Calculated properties

InGaO3 (R3c)
functional: HSE06@PBE
calculated E_gap: 2.97 eV
experimental value: InGaO3 (β-Ga2O3 type, C2/m): band gap 3.3 eV (approximate)

InS, sheet, two layers, turned 180°, S over S
functional: DFT-HSE06
calculated E_gap: 2.41 eV

MgZnSi2S6 (P1), 2 + 2 superlattice
functional: DFT-PBEsol
formation energy: -0.79 eV/atom

TiMo2RuC2 (Imm2)
functional: DFT-PBEsol
electronic DOS in a window of about ±0.4 eV centered on the Fermi energy: 0.547 states/eV per atom